DFT results

PBEsol predicts that a nitrogen atom occupying an oxygen lattice site (NO) in wurtzite ZnO in P6$_{3}$mc (charge +1, 2 unpaired electrons) (remark: from a small supercell, whose images affect the defect strongly) has a N–Zn distance to the 3 nearest Zn neighbors of 1.94 Å and a N–Zn distance (4th nearest Zn atom) of 1.96 Å.